Relaxed structures from a DFT study of the etch step *PH + HBr(g) → Br (on 1 In) + *PH-H (HBr splitting its H-Br bond; once the site has reacted with 1 HBr) on bare InP(110)

They can include metastable forms and reference structures, such as a clean host or a free molecule. Learned potentials proposed many of the starting structures, and made any amorphous part.

A slab (Br2H2In30P30), relaxed in r2SCAN+rVV10 with the first 24 atoms held:
64
Lattice="12.4857 0 0 0 11.7716 0 0 0 25" pbc="T T F"
P 2.082 1.655 6
P 6.243 1.657 6.001
P 10.404 1.655 6
P 2.081 7.543 6.002
P 6.243 7.545 6.001
P 10.405 7.543 6.002
In 0 0.414 6.651
In 4.163 0.413 6.651
In 8.323 0.413 6.651
In 0 6.3 6.651
In 4.162 6.301 6.651
In 8.323 6.301 6.651
In 2.083 2.927 8.23
In 6.243 2.928 8.231
In 10.403 2.927 8.23
In 2.08 8.813 8.234
In 6.243 8.815 8.232
In 10.406 8.813 8.234
P 0 4.403 8.308
P 4.162 4.407 8.311
P 8.323 4.407 8.311
P 0 10.293 8.313
P 4.161 10.292 8.313
P 8.325 10.292 8.313
In 8.342 0.012 10.396
P 2.083 1.493 10.376
P 6.242 1.479 10.373
P 10.418 1.485 10.373
In 0.012 5.868 10.393
In 4.152 5.926 10.379
In 8.314 5.904 10.392
P 2.063 7.405 10.391
P 6.241 7.418 10.416
P 10.419 7.365 10.358
In 0.014 11.757 10.409
In 4.147 11.76 10.422
In 6.253 3.043 12.377
P 4.132 4.426 12.447
P 12.481 4.358 12.446
P 8.313 10.254 12.428
In 2.093 2.884 12.533
In 10.4 2.869 12.524
P 8.364 4.417 12.481
In 10.418 8.763 12.496
P 4.149 10.313 12.505
P 12.479 10.308 12.516
In 2.084 8.807 12.564
In 6.202 8.796 12.63
In 4.136 6.305 14.143
In 8.315 6.325 14.148
In 12.48 6.259 14.091
In 0.04 0.457 14.178
In 8.992 11.504 14.473
P 5.851 1.692 14.551
In 3.841 11.759 14.578
P 10.422 7.539 14.748
P 2.055 1.739 14.804
P 10.432 1.698 14.806
P 2.043 7.517 14.782
P 6.222 7.507 14.84
H 7.041 1.267 15.191
H 5.51 2.695 15.487
Br 8.133 10.445 16.549
Br 4.047 10.322 16.615

A slab (Br2H2In30P30), relaxed in r2SCAN+rVV10 with the first 24 atoms held:
64
Lattice="12.4857 0 0 0 11.7716 0 0 0 25" pbc="T T F"
P 2.082 1.655 6
P 6.243 1.657 6.001
P 10.404 1.655 6
P 2.081 7.543 6.002
P 6.243 7.545 6.001
P 10.405 7.543 6.002
In 0 0.414 6.651
In 4.163 0.413 6.651
In 8.323 0.413 6.651
In 0 6.3 6.651
In 4.162 6.301 6.651
In 8.323 6.301 6.651
In 2.083 2.927 8.23
In 6.243 2.928 8.231
In 10.403 2.927 8.23
In 2.08 8.813 8.234
In 6.243 8.815 8.232
In 10.406 8.813 8.234
P 0 4.403 8.308
P 4.162 4.407 8.311
P 8.323 4.407 8.311
P 0 10.293 8.313
P 4.161 10.292 8.313
P 8.325 10.292 8.313
In 0 -0.001 10.402
In 4.146 0 10.404
In 8.339 0 10.404
P 2.077 1.501 10.389
P 6.243 1.48 10.353
P 10.409 1.501 10.389
In 0 5.873 10.397
In 4.149 5.913 10.382
In 8.337 5.914 10.382
P 2.064 7.396 10.388
P 6.243 7.399 10.398
P 10.422 7.396 10.389
In 6.242 3.03 12.373
P 0 4.372 12.469
P 4.129 4.418 12.459
P 8.357 4.417 12.457
In 2.079 8.808 12.548
In 10.407 8.808 12.548
P 0 10.304 12.5
P 4.16 10.287 12.469
P 8.327 10.286 12.469
In 2.085 2.883 12.562
In 10.402 2.884 12.561
In 6.243 8.806 12.573
In 0.001 6.278 14.112
In 4.151 6.31 14.126
In 8.336 6.308 14.124
In 0.001 0.416 14.185
In 4.007 0.157 14.385
In 8.48 0.163 14.378
P 6.243 1.429 14.353
P 2.068 1.677 14.823
P 10.42 1.678 14.824
P 2.067 7.536 14.779
P 6.244 7.508 14.79
P 10.419 7.534 14.778
H 6.245 2.264 15.497
H 6.26 10.506 16.524
Br 4.537 10.482 16.597
Br 7.957 10.479 16.6
